| compound | space group | system | functional | remark | result |
|---|---|---|---|---|---|
| SiN(C(CH3)(NCH(CH3)2))(CH(CH3)2) adsorbed on Ni/Si-terminated NiSi(010) (axes b < a < c) | - | - | rev-vdW-DF2 | the surface itself rearranges | shortest N-Si distance (adsorbate N, surface Si) 1.88 Å; shortest Si-Ni distance (adsorbate Si, surface Ni) 2.33 Å; shortest Si_ads–Si_surf distance 2.36 Å; longest carbon-carbon bond length in the adsorbate 1.53 Å; max. C-N bond length (adsorbate) 1.50 Å; adsorbate N–Si bond length 1.85 Å |
| isolated aluminum adatom on the (0001) surface of cobalt subjected to 3% tensile biaxial strain | - | - | RPBE | - | distance to the closest Co atom at the energetically most favorable site 2.42 Å; elevation above the unadsorbed surface's outermost atom at the energetically lowest site 1.89 Å; QTAIM (Bader) charge at the minimum-energy site 0.78 e; magnitude of the Hirshfeld atomic spin population N↑ − N↓ of the adatom at the minimum-energy site 0.02 Bohr magnetons; energy in the hcp hollow less that in the fcc hollow 0.025 eV |
| (101)-oriented alpha-cristobalite SiO2 with 4.9 Q3 Si-OH surface sites per nm² | - | band of the Si-O stretch of OH bonded to Si (mixed with the bend of OH bonded to Si; motion of the slab's own bonds; 7 modes per cell) at the reacting site before the step O-H* + Si(nPr)(OMe)3 → O-Si(OMe)3* + C3H8, A_cell = 1.6 nm² | GGA-PBEsol | - | ⟨d⟩ of the stretching bonds 1.642 Å |
| (001) face of bare monoclinic HfO2 | - | ordered monolayer of the thiol C6HF5S (R-SH → RS* + H*, R = pentafluorophenyl, H* on a surface anion), 1.9 × 10¹⁴ molecules/cm², 1 per cell | rev-vdW-DF2 | the reference surface relaxed to a lower form | average number of bonds to the surface 1 per molecule; S(molecule)–Hf(surface) bond length 2.59 Å |
| amorphous HfO2 on amorphous In2O3 | - | O atom (bonded to 1 Hf at 2.09 Å and 3 In at 2.22 to 2.39 Å; 2.3 Å from the defect's centre; 2.1 Å into the amorphous In2O3 from the interface) at an O vacancy (charge +2; 2.6 Å into the amorphous In2O3 from the interface) in a stack | r2SCAN ΔSCF on HSE06 geometries | atoms' shifts narrowly missed their lab check; one small model of the interface; includes a wider rearrangement of the stack | O 1s BE shift (reference: mean peak position inside the amorphous In2O3, defect absent) 0.51 eV |
| amorphous ternary oxide containing indium and zinc in a mole ratio of 5 to 1 | - | In atom (with a share of the trapped electrons; neighbours O at 2.06, 2.06, 2.15 and 2.41 Å; nearest metal In at 2.83 Å; 4.22 Å from the defect) at interstitial H (charge -1; as a hydroxyl; nearest metals In at 2.6 Å, In at 3.0 Å, In at 3.0 Å, In at 3.3 Å and In at 3.3 Å) | LAK on r2SCAN geometries | such values missed their lab check, which had only other elements; a learned potential made the glass; the structure isn't a minimum in HSE06; it may ionize in a larger cell; metals trap two of the electrons, and in HSE06 such forms are almost never as stable as charge +1; includes a lasting rearrangement of the glass | ¹¹⁵In nuclear quadrupole coupling constant (C_Q) 208 MHz; electric field gradient asymmetry parameter 0.57 |
| reaction AlH(N(CH3)3)* → AlH* + N(CH3)3* on Al/Cu-terminated η2-CuAl(001) (axes b < c < a) | - | - | harmonic transition-state theory on r2SCAN+rVV10//rev-vdW-DF2 | the same calculation in rev-vdW-DF2 missed its lab check on barriers | log10 of the rate constant of the forward reaction in s⁻¹ at 200 °C 4.1; log10 of the rate constant of the forward reaction in s⁻¹ at 300 °C 5.7; log10 of the rate constant of the forward reaction in s⁻¹ at 400 °C 6.9; log10(k_rev/s⁻¹) at 300 °C, per site at unit coverages 5.3 |
| bare GaAs(110) | - | recoil ejection of Ga from the surface, kick 25° from the outward normal at a random open azimuth to the Ga atom, which has 3 Ga-As bonds to the surface and lies 0.66 Å below the highest atom, 1.35 nm² cell at 0 K | r²SCAN | - | mean length of its Ga-As bonds to the surface before the kick 2.42 Å; q_Bader of the kicked Ga (before the kick) 0.64 e; average QTAIM charge of the As atoms directly bonded to it before the impulse -0.64 e |
| gas-phase reaction MoO2Br2 + Si(NH2)4 → MoO2(NH2)Br + SiBr(NH2)3 | - | second reactant: a molecular model of an amino group; surface modeled: silicon nitride | r2SCAN-D4//ωB97X-D3(BJ) | not checked against measurements; the pair has a much lower bound form, so the molecule may stay on the site instead | heat of reaction ΔH at 298 K 8.7 kJ mol⁻¹ |
| gas-phase protolysis AlH(CH3CH(CH3)O)(CH3) + H2 → AlH2(CH3CH(CH3)O) + CH4 | - | - | ωB97M-V//ωB97X-D3(BJ) | - | Eckart transmission coefficient for the highest-energy transition state at 100 °C 5.9; Eckart transmission coefficient for the highest-energy transition state at 200 °C 2.6; Eckart transmission coefficient for the highest-energy transition state at 300 °C 1.9; Eckart transmission coefficient for the highest-energy transition state at 400 °C 1.6 |
| elementary step SiH2I2* → SiH2I* + I* on Mo3Si(110) (Si termination) with N(CH3)2 pre-adsorbed at 3.7 per nm² | - | lateral cell area: 1.35 nm² | rev-vdW-DF2 | not checked against measurements; the layer rearranges into a higher form than its reference, and a lower one may exist; the search may have missed a lower arrangement of the layer | surface reaction energy ΔE, each adsorbate in its own cell -0.56 eV |
| a-In2O3 | - | O atom (of a hydroxyl; neighbours In at 2.10 Å (which has 5 O), In at 2.27 Å (6 O); H at 0.981 Å; 0.98 Å from the defect) at interstitial H (charge +1; as a hydroxyl; nearest metals In at 2.6 Å, In at 2.6 Å, In at 2.6 Å, In at 2.7 Å and In at 2.8 Å) | HSE06 on r2SCAN geometries | such values missed their lab check; a learned potential made the glass | ¹⁷O C_Q -5.44 MHz; electric field gradient asymmetry parameter 0.52 |
| SnO2:I (P42/mnm, 2.08% of the O sublattice, [I] = 1.1×10²¹ cm⁻³) | - | neutral dopant array, unrelaxed cell (undoped r2SCAN lattice), site symmetry m, SOC off | r²SCAN | not checked against measurements; another form is close in energy, and other methods may prefer it | Fermi energy measured from the bottom of the conduction band in the dopant-free host with as many added electrons and a uniform neutralizing background 1.297 eV |
| 2H-MoSe2 (P63/mmc) with Sb on 6.25% of the Se sites (2.0×10²¹ cm⁻³) | - | bulk layered crystal, periodic array of neutral dopants, at the undoped r2SCAN+rVV10 lattice, no spin-orbit coupling | LAK on r2SCAN+rVV10 geometries | not checked against measurements | VBM shift upon doping, with host-core alignment 0.154 eV; unfolded spectral weight of the valence band maximum 93 %; proportion of the VBM wavefunction residing on Sb 7.5 %; VBM exchange splitting ΔE_ex (minority − majority) 0.046 eV; CBM energy of the doped crystal relative to the pristine CBM, after alignment at the host cores 0.038 eV; CBM spectral weight 95 % |
| near-interface V_Si at SiO2/4H-SiC(11-20) | - | 5.3 Å inside the 4H-SiC as measured from interface 1, site with 4 bonds to C | HSE | one site in one model; the defect moves or rebonds away from this site; this method missed its lab check; includes rebonding | mass-weighted structural difference between the equilibrium geometries in charge states +1 and -1 9.6 amu^½ Å |
| an O vacancy near the interface of SiO2 on GaN(1-100) | - | 4.5 Å into the amorphous SiO2 from interface 1, at a site bonded to 2 Si | r²SCAN | one site in one model; not converged with the cell's size; the same calculation in HSE06 missed its lab check | (+2/0) charge transition level above the VBM of GaN 0.39 eV |
| dissociation of adsorbed H2O into adsorbed OH and H on C6H6-precovered Mo(321) (1.2 C6H6 per nm²) | - | lateral cell area: 1.67 nm² | RPBE//rev-vdW-DF2 | not checked against measurements | surface reaction energy ΔE, each adsorbate in its own cell -1.49 eV |
| pristine rutile TiO2(110) | - | Si atom (in C3H9Si; bonded to 3 C, and to O of the surface) of reacted SiMe3Cl (split into C3H9Si (on O) and Cl (on Ti)), adsorbate coverage of 0.87 per nm² | PBEsol ΔSCF on r2SCAN+rVV10 geometries | its lab check passed, but had no case like this; other products may be lower | BE(Si 2p3/2) relative to E_vac of the surface prior to adsorption (single-line experimental calibration) 106.04 eV |
| amorphous ternary oxide containing indium and gallium in a mole ratio of 1 to 2 | - | O atom (bonded to 2 In and 2 Ga at 1.88 to 2.31 Å), no defects, quench #3 | r2SCAN with semicore states | such values missed their lab check; a learned potential made the glass | ¹⁷O C_Q 2.90 MHz |
| monoclinic zirconium oxide | - | antimony-on-zirconium substitution (SbZr), total magnetization (μB): 0 for q = +1, 1 for q = 0 | DD-r2SCAN | one charge is never the lowest (negative U); the host also self-traps holes; such values missed their lab check | vertical PL energy, valence band hole captured by the defect at q = 0 2.45 eV; vertical photoionisation energy for hole release from charge state +1 5.51 eV |
| SiO2 on the Si3N4 substrate | - | added Al atom (bonded to 3 N at 1.84 to 1.91 Å; 2.1 Å into the amorphous Si3N4 from the interface) at a Si dangling bond (backed by three N) with Al in place of the Si (charge -1; spin moment 1 μB; 2.1 Å into the amorphous Si3N4 from the interface) in a stack | HSE | one small model of the interface | q_IAO(Al) in the ground state 0.70 e |
| adsorbed cyclic CH2CH2CH2CHCHCH on the Ti5Si3(0001) surface exposing both Si and Ti | - | - | r2SCAN+rVV10//rev-vdW-DF2 | the same calculation in rev-vdW-DF2 missed its lab check; run without spin, with rev-vdW-DF2's change with spin added; the program warned about an electronic state | ΔE_form (ref. CH4(g) and H2(g)) 4.42 eV |
| perovskite BaTiO3 supercell of 8 formula units with 1 Ba replaced by Bi and another 1 by Li | - | most favorable arrangement found, cell and ions relaxed, space group P4mm, referred to pseudo-cubic axes a ≤ b ≤ c | GGA-PBEsol | not checked against measurements; includes local shifts around the defects | mean Ti polar displacement ⟨u_a⟩ 0.000 Å; mean polar displacement Δ_Ti along b 0.000 Å; average polar displacement of Ti along c 0.239 Å |
| gas-phase reaction MoCp2 + Si(OOH)(OSiH3)3 → MoH(OOSi(OSiH3)3)Cp2 | - | second reactant: a molecular model of a hydroperoxide; surface modeled: silica | r2SCAN-D4//ωB97X-D3(BJ) | not checked against measurements | activation enthalpy at 298 K relative to the separated reactants on the triplet surface 16.9 kJ mol⁻¹ |
| hexagonal AlCTa2 | #194 | vacancy-mediated lithium diffusion, on the Al sublattice, in a pair with one Al vacancy | PBEsol on r2SCAN geometries | the same calculation in r2SCAN missed its lab check; diffusion in real samples may be far faster | diffusion activation energy at the equilibrium vacancy concentration, bulk Al reference 3.96 eV |
| low-density a-InGaZnO4 (ρ = 5.53 g/cm³) | - | metal atom (of those within 4 Å) whose 1s level changes most at interstitial H (charge +1) | r2SCAN ΔSCF | not checked against measurements; a learned potential made the glass; some sites include a lasting rearrangement of the glass | dispersion (1 s.d.) of gallium 2p core-level shifts among the 12 such sites occupied by gallium 0.27 eV; dispersion (1 s.d.) of indium 3d core-level shifts among the 12 such sites occupied by indium 0.31 eV |
| triclinic ordered GeSe0.25S0.75 | #2 | oxygen interstitial (O_i), chemically ordered alloy | r2SCAN+rVV10 with HSE06 band edges | a lower state may be missing | trap level E_t − E_v (0/2-) 1.03 eV; trap depth E_c − E_t (0/2-) 0.59 eV |
| tetragonal MoSi2 (moly disilicide) | #139 | O bound to the Si vacancy, relative to the vacancy-free host, O adjacent to 2 Si and 1 Mo, H2O as O source and H2 as by-product, pure Si as reservoir for the removed Si | RPBE on rescaled r2SCAN geometries | not checked against measurements; vacancy energies converge slowly with the cell's size in this crystal | dissolution energy neglecting zero-point vibrations 3.98 eV; solution energy E_sol with r²SCAN ZPE 3.76 eV |
| amorphous ternary oxide containing gallium and zinc in a mole ratio of 1 to 5 | - | O atom (bonded to 1 Ga and 3 Zn; 2.81 Å from the defect) at an O vacancy (charge +2; the missing O was bonded to 4 Zn; nearest metals Zn at 1.9 Å, Zn at 2.0 Å, Zn at 2.3 Å, Zn at 2.4 Å and Ga at 2.9 Å) | r²SCAN | not checked against measurements; a learned potential made the glass; without the cell's charged background, about 0.2 eV higher per unit of positive charge; with the core hole its sign may differ | initial-state contribution to the O 1s binding energy shift from the average over O atoms in the defect-free film 0.31 eV; ΔE_B(O 1s, initial state) with respect to the same site in the defect-free cell 0.36 eV |
| AlN (aluminium nitride) | - | hafnium-on-aluminum substitution paired with the nitrogen vacancy (HfAl–VN), charge 0, spin 1, about Cs symmetry, nucleus: Hf with 4 N at 2.07 to 2.90 Å, part of the defect and with the most spin | DD-PBE0 on HSE06 geometries | - | atomic spin population (Voronoi partitioning) 0.679 electrons |
| F migration along the hcp Ru (20-21)[1-210] symmetric tilt GB | - | - | r²SCAN | this method missed its lab check | diffusion activation energy along [1-210], including any defect formation 2.01 eV; diffusion activation energy along [10-1-4], including any defect formation 3.64 eV; activation energy in the easiest direction minus the bulk value 0.08 eV; ΔQ + E_seg for the direction of lowest activation energy, with ΔQ = Q_gb − Q_bulk -1.58 eV |
| gaseous RhCp(vtms)(CO)⁻ | - | doublet, anion of: carbonyl(cyclopentadienyl)(vinyltrimethylsilane)rhodium | ωB97X-D3(BJ) | - | zero point energy (ZPE) 6.678 eV |